cubic Zn$_4$TeSe$_3$ (P$\bar{4}$3m, cubic), start: HSE06 by G0W0 from HSE06 (with r²SCAN's spin-orbit coupling added) -> min. E$_g$^dir (G0W0+SOC, HSE06 start) 2.42 eV, minimum direct gap minus fundamental gap (G0W0 on HSE06, with spin-orbit coupling) 0.00 eV
trigonal BaLa$_4$Ti$_4$O$_{15}$ (P3c1, trigonal), start: HSE06 by G0W0 from HSE06 (with r²SCAN's spin-orbit coupling added) -> min. E$_g$^dir (G0W0+SOC, HSE06 start) 5.21 eV, minimum direct gap minus fundamental gap (G0W0 on HSE06, with spin-orbit coupling) 0.06 eV
monoclinic In$_3$GaN$_4$ (Cm, monoclinic), start: HSE06 by G0W0 from HSE06 (with r²SCAN's spin-orbit coupling added) -> min. E$_g$^dir (G0W0+SOC, HSE06 start) 1.31 eV, minimum direct gap minus fundamental gap (G0W0 on HSE06, with spin-orbit coupling) 0.00 eV